First-principles data

CdMgO2 (I-42d) was studied in HSE06, where its theoretical band-gap energy equals 2.66 eV. U4Ir4TlIn (P4/m) was studied in r2SCAN, where its theoretical band-gap energy equals 0.00 eV. Within HSE06, monoclinic ordered In$_{0.75}$Ga$_{0.25}$PO$_{4}$ (C2) is found to have a theoretical band-gap energy of 4.56 eV. wurtzite cadmium selenide (sheared by +6.75% between the [0001] and [11$\bar{2}$0] axes) was studied in HSE06, where its theoretical band-gap energy equals 1.41 eV. As measured, unstrained CdSe (hexagonal, P63mc) has a band gap of 1.74 eV.